DFT results

PBE0 run on Li2GeO3 (#9) finished: calculated band gap = 6.1 eV; vs experimental value: Li2GeO3 (phase not stated): optical gap 6.0 eV (approximate value, photoluminescence)
GGA-PBEsol run on elpasolite Cs2NaScBr6 finished: calculated band gap = 3.2 eV
rSCAN run on MoPtAl2 (#123), under biaxial strain of -2% in the (001) plane finished: calculated band gap = 0.0 eV
HSE run on TiSi3C4 (R3m) finished: calculated band gap = 1.8 eV